Calculated properties

Na3Ba3As2Bi, (10-10) surface slab, thickness: approx. 7 Å, indexing: ordered cell, substitution: Sr for outermost Ba by HISS => theoretical band gap 0.58 eV
HgGeSe (space group Pmn2_1), (110) surface, 13.3 Å thick film by HSE06 => theoretical band gap 0.41 eV
RhGa4 (space group P-42_1c) by PBEsol+DMFT => theoretical band gap 0.00 eV
Mg2CdS2Se (space group Cmc21) by HISS => theoretical band gap 3.87 eV
MgNi2Al (space group Fm-3m), (110) surface, 8.3 Å thick film by HSE06 => theoretical band gap 0.00 eV
NaHgSe (space group C2/m), (010) surface, 5.4 Å film by HSE12 => theoretical band gap 3.07 eV
Ca2NF (space group Fd-3m), (001) surface, 12.3 Å film by LDA => theoretical band gap 1.37 eV
HfZrTi2Se8 (space group C2/m), atomically thin sheet, thickness 1 layer by HSE06+D3(BJ) => theoretical band gap 0.59 eV
SrPtAl2 (space group R-3m), (10-10) surface, 9.9 Å thick film by HSE06 => theoretical band gap 0.00 eV
Ru4SbAs3S4 (space group P1) by GW (G0W0@PBE) => theoretical band gap 1.36 eV
Sc2PdCu2, (110) surface slab, thickness: approx. 12 Å, indexing: ordered cell, substitution: Au for outermost Cu by PBEsol => theoretical band gap 0.00 eV
Na2AlScTeSe3 (space group C2/m) by r2SCAN => theoretical band gap 0.98 eV